cubic Ti3PdN in Pm-3m / r²SCAN / root-mean-square band velocity at EF 3.83 10⁵ m/s / plasma frequency ωp along a 3.44 eV / intraband plasma frequency for b-axis polarisation 3.44 eV / ħω_p,c 3.44 eV
AlAs in P42/mnm / r2SCAN+rVV10 / rigidity modulus 24 GPa / E 64 GPa [experimental value: AlAs (F-43m): shear modulus 44 GPa, Young's modulus 116 GPa]
triclinic Sc12Ti5N18 in P-1, (212) surface plane / r²SCAN / work function Φ 2.81 eV
rhombohedral ordered CoSb2.25As0.75 in R3 / r2SCAN+rVV10 / atomic volume 21.4 Å3/atom
LiNiO2 in C2/m, temperature: 300 / r2SCAN+U / four-phonon contribution to the total scattering rate of heat-carrying phonons at room temperature (BTE, r2SCAN+U) 11.0 % / thermal-conductivity-weighted median phonon mean free path Λ50 at room temperature (Boltzmann transport, r2SCAN with Hubbard U) 13.6 nm / enhancement of lattice thermal conductivity by isotopic purification at room temperature (r2SCAN+U) 2.9 %
monoclinic silicon monoselenide in C2/m / r2SCANh / total magnetic moment per atom 0.00 μB/atom
tetragonal Y5SiS4 in I4/m, spin-orbit: if heavy / r²SCAN / electrical resistivity due to phonon scattering at room temperature in the direction of highest conductivity (r²SCAN plus any spin-orbit coupling correction) 18.02 uOhm cm / ratio of worst-direction to best-direction resistivity in r2SCAN, after any SOC correction 1.18 / ρph(77 K) from Ziman's resistivity formula 2.81 uOhm cm / temperature coefficient of the phonon-limited resistivity at room temperature (r2SCAN, with any spin-orbit correction) 0.371 % per K / Drude relaxation time at room temperature (r2SCAN, with any spin-orbit correction) 9.9 fs / unscreened plasma frequency (r2SCAN, spin-orbit corrected where applicable) 4.96 eV
tetragonal NaGdFe2Ti4O12 in P42mc / r2SCAN+U (remark: without LO-TO splitting) / top zone-centre optical mode 792 1/cm